Simulation summary

Q: What does r²SCAN give for ZrAuZn2 (space group Cmcm)?
A: The calculated energy band gap is 0.00 eV.

Q: What does r²SCAN give for Sn2Sb2Te4S (space group P-3m1)?
A: The magnetic moment is 0.00 μ_B/atom.